| crystal | symmetry | case | method | result |
|---|---|---|---|---|
| tetragonal Mg3GeTe | P4/nmm | - | r2SCAN+rVV10 | magnetic moment per atom 0.00 μB/atom |
| hexagonal Ta9S16 | P6_3mc | - | r2SCAN+rVV10 | average volume per atom 18.6 Å³/atom |
| hexagonal NaMo3Te3 | P6_3/m | - | r2SCAN+rVV10 | mass density 6.76 g cm⁻³; energy above the convex hull of competing phases -62 meV/atom; cohesive energy per atom 4.29 eV atom⁻¹ |
| orthorhombic Co2NiSi6 | Immm | slab: large | r²SCAN | r²SCAN ΔE_ads(H) -0.44 eV |
| monoclinic Na2Li2Sr2CaSi2N6(010) | Cm | - | r²SCAN | γ_surf 0.69 J/m² |
| KLiCo2Ga5 | I4/mcm | - | GGA-PBEsol | calculated bandgap energy 0.00 eV |
| cubic Sr4Al6O13 | I-43m | - | r2SCAN+rVV10 | modulus of rigidity (G) 28 GPa; Young modulus 76 GPa |
| NiRh2O4 | Imma | - | r2SCAN+U | average volume per atom 11.0 Å³/atom |